Simulation summary

Q: What does DFT (PBEsol) give for Ca4Ga3Ge (space group Pmm2, no. 25)?
A: The volume per atom is 25 Å^3/atom.

Q: What does PET-OMAD-S (machine-learned potential) give for K2HfTaO6 (space group P4/mmm, no. 123) (P4/mmm ordering, 33% unlike pairs)?
A: The volume per atom is 13 Å^3/atom.

Task: estimate the rev-vdW-DF2 result for boron monoselenide (space group Fmm2, no. 42).
Answer: volume per atom 17 Å^3/atom

Q: What does DFT-LDA give for La6BiSe8 (space group Fm-3m, no. 225)?
A: The volume per atom is 29 Å^3/atom.